Computed values

We ran WC on tetragonal FeMg2Pt3 (P4/mmm) and found that its calculated E_g is 0.00 eV.
We ran PBEsol on trigonal Al2LuO6Sc (P-3m1) (remark: without LO-TO splitting) and found that its highest Γ-point phonon frequency is 804 cm^-1.